compound  space group  system  functional  remark  result
MoSeTe  Pnnm, #58  isolated sheet, N = 2 layers  HSEsol  -  computed smallest direct gap 1.609 eV
ScMn6Sn6  P6/mmm  In substituting for Sn (site 3 of 3), 1 in 18  PBEsol  -  lattice constant a 5.330 Å; lattice constant c 8.798 Å; mean distance from the doped site to its 14 nearest neighbours 3.072 Å; change in volume per atom 0.146 %
intermetallic VRh2  Fmmm, #69  -  r2SCAN+SOC  -  density of states within about 0.4 eV of the Fermi level 1.100 states/eV per atom
intermetallic PdIn2  I4/mcm, #140  -  OFR2  -  energy of formation -0.4 eV/atom
intermetallic Pd5Au  C2/m, #12  (100)-oriented surface, 4.5 Å thick  AM05  -  density of states within about 0.2 eV of the Fermi level 2.207 states/eV per atom
NaVF4 (sodium vanadium fluoride)  P2_1/c, #14  (001)-oriented surface, 7.3 Å thick  r²SCAN  -  ionization energy 4.8 eV
Ti5Si3 (titanium silicide)  P6_3/mcm, #193  Sb atom occupying a Si lattice site, 1 in every 18 substituted  r2SCAN+SOC  doubtful: it includes the strain energy of another functional's geometry  substitution energy 0.9 eV
BaCuAs (barium copper arsenide)  P2_13, #198  La atom occupying a Ba lattice site, 1 in every 16 substituted  r²SCAN  -  lattice constant a 6.694 Å; mean distance from the doped site to its 20 nearest neighbours 3.763 Å; change in volume per atom -0.374 %
intermetallic MgCo  Fd-3m, #227  neutral interstitial N, Mg-rich limit, 24-atom supercell  PBEsol  -  defect formation energy -0.4 eV
Y3PAs2  C2/m, #12  -  PBEsol  -  density of states within about 0.4 eV of the Fermi level 0.135 states/eV per atom
Rb2CoF4 (rubidium cobalt fluoride)  I4/mmm, #139  (001)-oriented surface, 6.8 Å thick  r²SCAN  -  net moment 0.4 μB/atom
intermetallic RuRh3  Pm-3m, #221  neutral Rh vacancy, 32-atom host supercell  r²SCAN  -  density of states within about 0.4 eV of the Fermi level 1.242 states/eV per atom